Task: estimate the PBE result for SiGe (No. 11) (ε_biax = -2% in the (001) plane) (remark: doubtful: the gap is so narrow that the bands may be inverted).
Answer: directionally averaged hole effective mass (harmonic mean) 0.152 m₀

Q: What does LDA give for ZrGeSi4N8 (No. 160)?
A: The mass per unit volume is 4.926 g cm⁻³, the average distance from each atom to its closest neighbor is 1.853 angstrom, the lattice constant a is 5.667 angstrom, the lattice constant c is 14.12 angstrom and the average distance from the Zr site to its 6 nearest neighbors is 2.089 angstrom.